Calculated properties

crystal & space group & method & remark & E_f [eV per atom] \\
\hline
monoclinic SnTe8Ti2Zr & P2, no. 3 & r2SCAN+D3(BJ) & - & -0.7 \\
monoclinic C10H10Br6IN2P & C2/m, no. 12 & SOGGA & doubtful: it includes the strain energy of another functional's geometry & -0.1 \\